[PBEsol on HSE06 geometries] 2H-AlN, Hf incorporated on the Al sublattice neighboring Zn incorporated on the Al sublattice, charge -1, spin 1/2, about Cs symmetry, nucleus: Al with 4 N at 1.89 to 1.93 Å, 2.99 Å from the atom with the most spin, mean of 2 alike (remark: the isotropic part lacks core polarization): ²⁷Al isotropic hyperfine coupling constant = 22.3 MHz, ²⁷Al anisotropic hyperfine constant b (A∥ = a + 2b) = 6.67 MHz
[r2SCAN+rVV10] amorphous Si2N2O terminated with 1.7 NH2, 3.4 OH and 3.4 NH groups per nm², etch step (*NH)2(*O)Si(OH) + HF(g) + H2O(g) → (*NH)2SiF(OH) + *OH + H2O(g) (HF breaking the Si-O back bond, with H2O as the proton's relay), at the Si that starts bonded to O at 1.62, O at 1.66, N at 1.70 and N at 1.73 Å, whose 1.66 Å bond breaks, 1.18 nm² cell (remark: this method missed its lab check on barriers; a lower path may exist; its edge-sharing tetrahedra may be unusually reactive; one patch of a glass that a learned potential made; one site of one small amorphous model; the surface is metastable, as it has a lower form): activation barrier relative to the adsorbed reactants = 2.31 eV, barrier height relative to the separated reactants = 0.67 eV, reverse activation energy relative to the adsorbed products = 2.18 eV